DFT results

Crystal & System & Theory & Remark & Result \\
\hline
CHCHCCHCHCHO(a) → CHCHCCHCHCO(a) + H(a) on the Rh(100) facet & - & harmonic transition-state theory on rev-vdW-DF2 & this method missed its lab check on barriers & log10 of the forward rate constant in s⁻¹ (200 °C) 11.7; log10 of the forward rate constant in s⁻¹ (300 °C) 12.0; log10 of the forward rate constant in s⁻¹ (400 °C) 12.2; log10 of the backward rate constant in s⁻¹ (300 °C, per site at unit coverages) 7.1 \\
the reaction NH2* → NH* + H* on Mo(321) precovered with 14.4 NH per nm² & 1.11 nm² cell & harmonic transition-state theory on rev-vdW-DF2 & this method missed its lab check on clean surfaces' barriers; the barrier may be too high, as the path starts above the reactants' lowest state; the layer rearranges into a higher form than its reference, and a lower one may exist; the search may have missed a lower arrangement of the layer & log10 of the forward rate constant in s⁻¹ (200 °C) -3.8; log10 of the forward rate constant in s⁻¹ (300 °C) -0.9; log10 of the forward rate constant in s⁻¹ (400 °C) 1.2; log10 of the backward rate constant in s⁻¹ (300 °C, per site at unit coverages) -1.2 \\
the reaction Ir(cod)(Cp)* → Ir(cyclo[CCHCHCHCH])(cod)* + H* on Ir(211) precovered with 7.7 O per nm² & 1.82 nm² cell, cod: 1,5-cyclooctadiene & harmonic transition-state theory on r2SCAN+rVV10//rev-vdW-DF2 & the same calculation in rev-vdW-DF2 missed its lab check on clean surfaces' barriers; the barrier may be too low, as DFT didn't follow the whole path; may be too fast, as any rise to the separated fragments isn't counted & log10 of the forward rate constant in s⁻¹ (200 °C) 8.2; log10 of the forward rate constant in s⁻¹ (300 °C) 9.0; log10 of the forward rate constant in s⁻¹ (400 °C) 9.5 \\
H loss from CoH(PF3)4* to give Co(PF3)4* and H* on the Si-terminated (111) facet of CoSi2 already carrying 6.1 Co adatoms per nm² & 1.49 nm² cell & harmonic transition-state theory on RPBE//rev-vdW-DF2 & an adsorbed state may be short-lived; the barrier may be far too high, as the path may not begin at the reactant's lowest pose; the program warned about an electronic state; only an estimate, as no saddle converged; may be too fast, as any rise to the separated fragments isn't counted; the reactant is unbound in this method, so this means little & log10 of the forward rate constant in s⁻¹ (200 °C) -2.0; log10 of the forward rate constant in s⁻¹ (300 °C) 0.3; log10 of the forward rate constant in s⁻¹ (400 °C) 1.9 \\
reaction Ru(Me-amd)2(CO)2* → Ru(Me-amd)(CO)2* + Me-amd* on Ru(10-15) precovered with 5.9 CH3 per nm² & 1.69 nm² cell, Me-amd: N,N'-dimethylacetamidinate & harmonic transition-state theory on optB88-vdW//rev-vdW-DF2 & the same calculation in rev-vdW-DF2 missed its lab check on clean surfaces' barriers; the layer rearranges into a higher form than its reference, and a lower one may exist; the search may have missed a lower arrangement of the layer; may be too fast, as any rise to the separated fragments isn't counted & log10 of the forward rate constant in s⁻¹ (200 °C) 12.1; log10 of the forward rate constant in s⁻¹ (300 °C) 12.4; log10 of the forward rate constant in s⁻¹ (400 °C) 12.6; log10 of the reaction probability per collision from the gas (300 °C, if the layer doesn't block it) 0.0 \\
reaction TiCpCl3* + SiI3* → TiCpCl2* + SiClI3* on Si-terminated C49-TiSi2(021) (axes a < c < b) & - & harmonic transition-state theory on r2SCAN+rVV10//rev-vdW-DF2 & the same calculation in rev-vdW-DF2 missed its lab check on barriers; an adsorbed state has a lower form, perhaps behind a barrier; the surface itself rearranges; an adsorbate has partly split; only an estimate, as no saddle converged; further bonds break past the saddle & log10 of the forward rate constant in s⁻¹ (200 °C, per site at unit coverages) 4.3; log10 of the forward rate constant in s⁻¹ (300 °C, per site at unit coverages) 5.6; log10 of the forward rate constant in s⁻¹ (400 °C, per site at unit coverages) 6.6 \\
cyclopentadienyl detachment step on Al–Ru-terminated RuAl(110) (Al(N(CH3)2)2(Cp)* → Al(N(CH3)2)2* + (Cp)*) & - & harmonic transition-state theory on optB88-vdW//rev-vdW-DF2 & the same calculation in rev-vdW-DF2 missed its lab check on barriers; an adsorbate's ring lies on the surface, and has nearly left its metal & log10 of the forward rate constant in s⁻¹ (200 °C) 6.3; log10 of the forward rate constant in s⁻¹ (300 °C) 7.7; log10 of the forward rate constant in s⁻¹ (400 °C) 8.7 \\
the reaction MoCl5* + SiCl3* → MoCl4* + SiCl4* on Si-terminated hexagonal MoSi2(10-11) & - & harmonic transition-state theory on r2SCAN+rVV10//rev-vdW-DF2 & the same calculation in rev-vdW-DF2 missed its lab check on barriers; the surface itself rearranges; further bonds break past the saddle & log10 of the forward rate constant in s⁻¹ (200 °C, per site at unit coverages) 1.5; log10 of the forward rate constant in s⁻¹ (300 °C, per site at unit coverages) 3.5; log10 of the forward rate constant in s⁻¹ (400 °C, per site at unit coverages) 4.9; log10 of the backward rate constant in s⁻¹ (300 °C, per site at unit coverages) 5.2 \\
Hf(CH3O)(CH3)* → Hf(CH3O)* + CH3* on the Si-terminated HfSi(210) surface (b < c < a) & - & harmonic transition-state theory on optB88-vdW//rev-vdW-DF2 & the same calculation in rev-vdW-DF2 missed its lab check on barriers & log10 of the forward rate constant in s⁻¹ (200 °C) -2.9; log10 of the forward rate constant in s⁻¹ (300 °C) -0.2; log10 of the forward rate constant in s⁻¹ (400 °C) 1.7; log10 of the backward rate constant in s⁻¹ (300 °C, per site at unit coverages) 10.5 \\
Rh(CH2CHCH2)(CO)2* + H* → Rh(CO)2* + CH3CHCH2* on Al/Rh-terminated RhAl(110) with 7.9 H·nm⁻² preadsorbed & 1.01 nm² cell & harmonic transition-state theory on rev-vdW-DF2 & this method missed its lab check on clean surfaces' barriers; the barrier may be too low, as DFT didn't follow the whole path; DFT didn't follow the whole path; may be too fast, as any rise to the separated fragments isn't counted & log10 of the forward rate constant in s⁻¹ (200 °C, per site at unit coverages) 4.6; log10 of the forward rate constant in s⁻¹ (300 °C, per site at unit coverages) 6.1; log10 of the forward rate constant in s⁻¹ (400 °C, per site at unit coverages) 7.1 \\
the reaction Hdmap* → dmap* + H* on Al/Cu-terminated θ-CuAl2(101) & Hdmap: 1-dimethylamino-2-propanol, dmap: 1-dimethylamino-2-propoxide & harmonic transition-state theory on optB88-vdW//rev-vdW-DF2 & the same calculation in rev-vdW-DF2 missed its lab check on barriers & log10 of the forward rate constant in s⁻¹ (200 °C) 11.4; log10 of the forward rate constant in s⁻¹ (300 °C) 11.7; log10 of the forward rate constant in s⁻¹ (400 °C) 11.9; log10 of the backward rate constant in s⁻¹ (300 °C, per site at unit coverages) 2.1; log10 of the reaction probability per collision from the gas (300 °C) 0.0 \\